[harmonic transition-state theory on RPBE//rev-vdW-DF2] the reaction HCHO* → CH2* + O* on Mo(110) precovered with 2.9 (CH3)3CN per nm², 1.75 nm² cell: log₁₀ of the forward rate constant kf (s⁻¹) at 200 °C = 8.4, log₁₀ of the forward rate constant kf (s⁻¹) at 300 °C = 9.3, log₁₀ of the forward rate constant kf (s⁻¹) at 400 °C = 9.9, log10 of the reverse rate constant in s⁻¹ at 300 °C, per site at unit coverages = -6.1
[harmonic transition-state theory on optB88-vdW//rev-vdW-DF2] reaction Ni(iPr-amd)2* → Ni(CH3CH(CH3)NC(CH2)NCH(CH3)CH3)(iPr-amd)* + H* on Ni/Si-terminated NiSi(111) precovered with 7.8 Ni per nm², 1.54 nm² cell, iPr-amd: N,N'-diisopropylacetamidinate (remark: the same calculation in rev-vdW-DF2 missed its lab check on clean surfaces' barriers; the surface itself rearranges; close to its periodic image, so may depend on the cell's size; may be too fast, as any rise to the separated fragments isn't counted): log₁₀ of the forward rate constant kf (s⁻¹) at 200 °C = 5.9, log₁₀ of the forward rate constant kf (s⁻¹) at 300 °C = 7.1, log₁₀ of the forward rate constant kf (s⁻¹) at 400 °C = 8.0, common logarithm of the reaction probability per molecule striking the surface from the gas at 300 °C = 0.0
[harmonic transition-state theory on rev-vdW-DF2] dissociation of adsorbed AlCl3 into AlCl2* and Cl* on Al-terminated Ni2Al3(10-11) (remark: this method missed its lab check on barriers): log₁₀ of the forward rate constant kf (s⁻¹) at 200 °C = 8.0, log₁₀ of the forward rate constant kf (s⁻¹) at 300 °C = 8.9, log₁₀ of the forward rate constant kf (s⁻¹) at 400 °C = 9.5, log10 of the reverse rate constant in s⁻¹ at 300 °C, per site at unit coverages = 9.2, common logarithm of the reaction probability per molecule striking the surface from the gas at 300 °C = 0.0
[harmonic transition-state theory on optB88-vdW//rev-vdW-DF2] N2H4* → 2 NH2* step on Rh(111) bearing an adlayer of 3.0 PF3/nm², A = 1.01 nm² (remark: the same calculation in rev-vdW-DF2 missed its lab check on clean surfaces' barriers): log₁₀ of the forward rate constant kf (s⁻¹) at 200 °C = 9.5, log₁₀ of the forward rate constant kf (s⁻¹) at 300 °C = 10.2, log₁₀ of the forward rate constant kf (s⁻¹) at 400 °C = 10.7, log10 of the reverse rate constant in s⁻¹ at 300 °C, per site at unit coverages = -0.7
[harmonic transition-state theory on RPBE//rev-vdW-DF2] the reaction HCHO* → CH2* + O* on Ru(0001) precovered with 2.9 CH2CHCH2 per nm², 1.02 nm² cell: log₁₀ of the forward rate constant kf (s⁻¹) at 200 °C = 5.4, log₁₀ of the forward rate constant kf (s⁻¹) at 300 °C = 6.8, log₁₀ of the forward rate constant kf (s⁻¹) at 400 °C = 7.8, log10 of the reverse rate constant in s⁻¹ at 300 °C, per site at unit coverages = -2.3
[harmonic transition-state theory on rev-vdW-DF2] reaction Ir(acac)(CO)2* + O* → Ir(acac)(CO)* + CO2* on Ir(211) precovered with 7.7 O per nm², 1.82 nm² cell, acac: acetylacetonate (remark: this method missed its lab check on clean surfaces' barriers; an adsorbed state may be short-lived; it may split as it lands; the path may rise further; only an estimate, as no saddle converged; may be too fast, as any rise to the separated fragments isn't counted): common logarithm of the rate constant of the forward reaction in s⁻¹ per site, at 200 °C and unit coverages = 3.7, common logarithm of the rate constant of the forward reaction in s⁻¹ per site, at 300 °C and unit coverages = 5.3, common logarithm of the rate constant of the forward reaction in s⁻¹ per site, at 400 °C and unit coverages = 6.5
[harmonic transition-state theory on rev-vdW-DF2] reaction Al(N(CH3)2)(iPr-amd)* → Al(N(CH3)2)* + iPr-amd* on Al/Cu-terminated θ-CuAl2(101), iPr-amd: N,N'-diisopropylacetamidinate (remark: this method missed its lab check on barriers; the saddle has no imaginary mode on a rigid slab; the surface itself rearranges; the barrier may be too low, as DFT didn't follow the whole path; DFT didn't follow the whole path): log₁₀ of the forward rate constant kf (s⁻¹) at 200 °C = -4.2, log₁₀ of the forward rate constant kf (s⁻¹) at 300 °C = -1.3, log₁₀ of the forward rate constant kf (s⁻¹) at 400 °C = 0.7, log10 of the reverse rate constant in s⁻¹ at 300 °C, per site at unit coverages = 3.3
[harmonic transition-state theory on optB88-vdW//rev-vdW-DF2] the reaction Al(CH2CHCH2)(C2H5)* → Al(CH2CHCH2)* + C2H5* on Al-terminated NiAl(100) (remark: the same calculation in rev-vdW-DF2 missed its lab check on barriers; the barrier may be far too high, as the path may not begin at the reactant's lowest pose): log₁₀ of the forward rate constant kf (s⁻¹) at 200 °C = 1.8, log₁₀ of the forward rate constant kf (s⁻¹) at 300 °C = 3.6, log₁₀ of the forward rate constant kf (s⁻¹) at 400 °C = 4.9, log10 of the reverse rate constant in s⁻¹ at 300 °C, per site at unit coverages = 2.3
[harmonic transition-state theory on optB88-vdW//rev-vdW-DF2] AlBrCl* → AlBr* + Cl* on the Al-terminated D0₂₃ ZrAl3(110) surface (remark: the same calculation in rev-vdW-DF2 missed its lab check on barriers): log₁₀ of the forward rate constant kf (s⁻¹) at 200 °C = 9.6, log₁₀ of the forward rate constant kf (s⁻¹) at 300 °C = 10.1, log₁₀ of the forward rate constant kf (s⁻¹) at 400 °C = 10.5, log10 of the reverse rate constant in s⁻¹ at 300 °C, per site at unit coverages = 11.3
[harmonic transition-state theory on rev-vdW-DF2] reaction Cu(CF2C(O)CHC(CF3)O)(hfac)* → Cu(hfac)* + CF2C(O)CHC(CF3)O* on Al/Cu-terminated η2-CuAl(001) (axes b < c < a), hfac: hexafluoroacetylacetonate (remark: this method missed its lab check on barriers; the barrier may be too low, as DFT didn't follow the whole path): log₁₀ of the forward rate constant kf (s⁻¹) at 200 °C = 10.8, log₁₀ of the forward rate constant kf (s⁻¹) at 300 °C = 11.1, log₁₀ of the forward rate constant kf (s⁻¹) at 400 °C = 11.4, log10 of the reverse rate constant in s⁻¹ at 300 °C, per site at unit coverages = 2.7
[harmonic transition-state theory on RPBE//rev-vdW-DF2] reaction HfCpCl3* → HfCpCl2* + Cl* on Si-terminated HfSi(210) (axes b < c < a): log₁₀ of the forward rate constant kf (s⁻¹) at 200 °C = 7.2, log₁₀ of the forward rate constant kf (s⁻¹) at 300 °C = 8.2, log₁₀ of the forward rate constant kf (s⁻¹) at 400 °C = 8.8, log10 of the reverse rate constant in s⁻¹ at 300 °C, per site at unit coverages = 1.7, common logarithm of the reaction probability per molecule striking the surface from the gas at 300 °C = -7.4
[harmonic transition-state theory on optB88-vdW//rev-vdW-DF2] reaction Ru(Me-amd)2(CO)2* → Ru(Me-amd)2(CO)* + CO* on Al/Ru-terminated RuAl(110), Me-amd: N,N'-dimethylacetamidinate (remark: the same calculation in rev-vdW-DF2 missed its lab check on barriers; the barrier may be too low, as DFT didn't follow the whole path): log₁₀ of the forward rate constant kf (s⁻¹) at 200 °C = 12.2, log₁₀ of the forward rate constant kf (s⁻¹) at 300 °C = 12.4, log₁₀ of the forward rate constant kf (s⁻¹) at 400 °C = 12.5, log10 of the reverse rate constant in s⁻¹ at 300 °C, per site at unit coverages = 6.1, common logarithm of the reaction probability per molecule striking the surface from the gas at 300 °C = 0.0
[harmonic transition-state theory on RPBE//rev-vdW-DF2] dissociation of adsorbed SiH4 into adsorbed SiH3 and H on the Cl-covered, Si-terminated CoSi2(111) surface (9.9 Cl nm⁻²), A = 1.12 nm² (remark: the surface itself rearranges; the layer has a lower arrangement that the search missed; the layer rearranges into a higher form than its reference, and a lower one may exist; may include a further rebuilding of the surface): log₁₀ of the forward rate constant kf (s⁻¹) at 200 °C = -10.9, log₁₀ of the forward rate constant kf (s⁻¹) at 300 °C = -7.2, log₁₀ of the forward rate constant kf (s⁻¹) at 400 °C = -4.6
[harmonic transition-state theory on RPBE//rev-vdW-DF2] the reaction CH4* → CH3* + H* on Si-terminated PtSi(011) (axes b < a < c) precovered with 3.8 CH3 per nm², 1.58 nm² cell: log₁₀ of the forward rate constant kf (s⁻¹) at 200 °C = -5.8, log₁₀ of the forward rate constant kf (s⁻¹) at 300 °C = -3.1, log₁₀ of the forward rate constant kf (s⁻¹) at 400 °C = -1.1, log10 of the reverse rate constant in s⁻¹ at 300 °C, per site at unit coverages = -7.9, log10(sr) at 300 °C, with sr the reactive sticking coefficient without blocking by the layer = -16.5
[harmonic transition-state theory on RPBE//rev-vdW-DF2] the reaction cyclo[CH(SiH3)CHCHCHCH]* → (Cp)* + SiH3* on Si-terminated Mo5Si3(110) (remark: it probably has a faster way to split): log₁₀ of the forward rate constant kf (s⁻¹) at 200 °C = 2.3, log₁₀ of the forward rate constant kf (s⁻¹) at 300 °C = 4.3, log₁₀ of the forward rate constant kf (s⁻¹) at 400 °C = 5.8, log10 of the reverse rate constant in s⁻¹ at 300 °C, per site at unit coverages = 0.6, common logarithm of the reaction probability per molecule striking the surface from the gas at 300 °C = -11.8
[harmonic transition-state theory on r2SCAN+rVV10//rev-vdW-DF2] MoO(OH)Br2* + H* → MoOBr2* + H2O* on Mo/Si-terminated tetragonal MoSi2(110) (remark: the same calculation in rev-vdW-DF2 missed its lab check on barriers; the saddle is only one stage's, and another may be higher; DFT didn't follow the whole path): common logarithm of the rate constant of the forward reaction in s⁻¹ per site, at 200 °C and unit coverages = -6.8, common logarithm of the rate constant of the forward reaction in s⁻¹ per site, at 300 °C and unit coverages = -3.4, common logarithm of the rate constant of the forward reaction in s⁻¹ per site, at 400 °C and unit coverages = -0.9, log10 of the reverse rate constant in s⁻¹ at 300 °C, per site at unit coverages = 0.6
[harmonic transition-state theory on RPBE//rev-vdW-DF2] elementary step Ti(CH3)Cl3(ads) + H(ads) → TiCl3(ads) + CH4(ads) on C54-TiSi2(111) (Si termination) precovered with 17.6 H nm⁻², A = 1.36 nm² (remark: the surface itself rearranges; the layer rearranges into a higher form than its reference, and a lower one may exist; it may split as it lands; the layer has a lower arrangement that the search missed; the barrier may be far too high, as the path may not begin at the reactant's lowest pose; the search may have missed a lower arrangement of the layer; may include a further rebuilding of the surface; may be too fast, as any rise to the separated fragments isn't counted): common logarithm of the rate constant of the forward reaction in s⁻¹ per site, at 200 °C and unit coverages = 5.0, common logarithm of the rate constant of the forward reaction in s⁻¹ per site, at 300 °C and unit coverages = 6.6, common logarithm of the rate constant of the forward reaction in s⁻¹ per site, at 400 °C and unit coverages = 7.7